Calculated properties

[r²SCAN] La₄As₃O₄ [Amm2]: electronic DOS at the Fermi energy = 0.074 per eV per atom